First-principles data

Within WC, C$_4$MoNbSi$_2$ in P3m1 (P3m1 order with 30% unlike pairs) (remark: doubtful: it includes the strain energy of another functional's geometry) is found to have a relative energy taking the P3m1 atomic ordering with 40% unlike-species pairs as zero of -57.01 meV/atom.